## FeNiSb6 in Pn-3, (201) surface, no spin
DFT-r2SCAN results
surface energy: 0.95 J/m2

## InGaS3 in P3c1, no. 158, scheme: MBD-FI, parts: layers
HSE06 without dispersion (on r²SCAN+rVV10's structures) results
exfoliation energy in HSE06 without a dispersion term: 2.0 meV/Å²

## CaPbMgWO6 in P21, no. 4
r²SCAN+rVV10 results
net magnetic moment: 0.00 μB/atom

## GaAl2Sb3(112) slab in I-4m2, no. 119
DFT-r2SCAN results
surface energy: 0.72 J/m2

## Hf3TaWSi3N in P-31m, (10-11) surface
DFT-PBEsol results
work function: 3.86 eV

## Cs2Li2Ba2MgF10 in I4/mmm, no. 139
r²SCAN+rVV10 results
volume: 15.3 Å³/atom

## Y4CuAu3Si4 in P63/mmc, no. 194, neutral Cu-site vacancy (VCu), μ_Cu at the Cu-rich limit
DFT-r2SCAN results
formation energy: 1.46 eV

## Ni3Rh2AgGa4Bi in P4/nmm, no. 129
DFT-r2SCAN results
volume: 14.5 Å³/atom

## Mg6B14O25(PO4)Cl in F23
DFT-r2SCAN results
mean surface energy of the equilibrium shape: 0.99 J/m²
flatness of the equilibrium shape: 1
elongation of the equilibrium shape: 1
sphericity of the equilibrium shape: 0.90
formation energy of a 5 nm particle: -2.619 eV per atom

## EuCo2B2 in I4/mmm, no. 139
DFT-r2SCAN results
largest atomic moment: 6.67 μB
magnetisation: 0.00 T
size of the spin polarisation at Fermi level: 0.00 %
lead of parallel spins over the best other order: -5 meV per magnetic atom

## Tl6Ti2O7 in R-3, no. 148
DD-r²SCANH with spin-orbit coupling results
calculated band gap: 3.13 eV

## ordered In0.9375Ga0.0625N in P-42m, no. 111
the study of doping limits (r²SCAN+rVV10, against HSE06's band edges) results
n-type doping limit below the conduction-band bottom: -3.01 eV
p-type doping limit above the valence-band top: 0.19 eV